Calculations on La3NTe3 (I4132) with r2SCAN meta-GGA yield a computed band gap of 0.41 eV.
With r2SCANh, we obtain for Ca23ZrW7PoO48 (P-1) a computed band gap of 2.07 eV.
Calculations on Rb3Ga6Ge7As4 (F-43m) with HSE06 hybrid DFT yield a computed band gap of 0.00 eV.
Calculations on ErMoO4Cl (C2/m) with HSE06 hybrid DFT (remark: 4f levels left out) yield a computed band gap of 3.74 eV.
Calculations on Ge3I4Br2 (P-3m1) with evGW0 yield a computed band gap of 2.57 eV.
Calculations on RuCuAl2 (P4/mmm) with r2SCAN meta-GGA yield a computed band gap of 0.00 eV.
Calculations on PbSn9O20 (P2/c) with HSE06 hybrid DFT yield a computed band gap of 2.46 eV.
Calculations on Mg5Zn14AlO(OH)20F19 (P1) with HSE06 hybrid DFT yield a computed band gap of 4.85 eV.
With HSE06 hybrid DFT, we obtain for Rb2CuMgAlTe4 (C222) a computed band gap of 2.33 eV.
Calculations on Na2BiNbO6 (R3) with HSE06 hybrid DFT yield a computed band gap of 2.55 eV.
With HSE06 hybrid DFT, we obtain for OsPt2Sb2As2Te2 (Pbca) a computed band gap of 0.29 eV.
Calculations on MgZnSi2As4 (I-4) with HSE06 hybrid DFT yield a computed band gap of 1.81 eV.
With r2SCAN+rVV10, we obtain for 2H-WS2 (P63/mmc) a computed band gap of 1.13 eV. As measured, it has a band gap of 1.3 eV (approximate).
With HSE06 hybrid DFT, we obtain for Cs2ZnTiTe4 (Fddd) a computed band gap of 2.10 eV.
With HSE06 hybrid DFT, we obtain for Ba2CaH6 (Fm-3m) a computed band gap of 3.21 eV.
Calculations on V3N2 (R-3c) with r2SCAN meta-GGA yield a computed band gap of 0.00 eV.
With r2SCAN+rVV10, we obtain for AgS (Pbca) a computed band gap of 1.01 eV.
Calculations on ordered Hg0.2Cd0.8Se (P3m1) with HSE06 hybrid DFT yield a computed band gap of 0.94 eV.
Calculations on TlMg24Cd7PS31 (R3m) with r2SCANh yield a computed band gap of 1.76 eV.
Calculations on Nd3Si6N11 (P4bm) with HSE06 hybrid DFT (remark: 4f levels left out) yield a computed band gap of 4.15 eV.
Calculations on brannerite-type MgV2O6 with r2SCAN meta-GGA yield a computed band gap of 3.00 eV.
With HSE06 hybrid DFT, we obtain for W18ReS35 (P3m1) a computed band gap of 1.45 eV.
With HSE06+D3, we obtain for AgCuZnSiTe4 (I-4) a computed band gap of 1.13 eV.
Calculations on hexagonal Mg2Ni (P6222) with r2SCAN meta-GGA yield a computed band gap of 0.00 eV.
Calculations on Li3AgZn2In2Al2S10 (P1) with HSE06 hybrid DFT yield a computed band gap of 2.81 eV.
With HSE06 hybrid DFT, we obtain for HgAs2O6 (P-31m) a computed band gap of 2.61 eV.
With HSE06 hybrid DFT, we obtain for BeCdSn2P4 (I-4) a computed band gap of 1.61 eV.
With HSE06 hybrid DFT, we obtain for Ba2InAlO5 (P63/mmc) a computed band gap of 3.50 eV.
With HSE06 hybrid DFT, we obtain for VO2F·H2O (Pc) a computed band gap of 3.62 eV.
With HSE06 hybrid DFT, we obtain for AgZn2InS4 (Pmn21) a computed band gap of 2.27 eV. When Ag0.5In0.5ZnS2 (alloy) is measured, the optical gap is 1.95 eV (solid solution of ZnS and AgInS2).
Calculations on Mg3ZnIn8S16 (P-4m2) with HSE06 hybrid DFT yield a computed band gap of 2.72 eV.
With r2SCAN meta-GGA, we obtain for Rh2Pt6P3 (I41md) a computed band gap of 0.00 eV.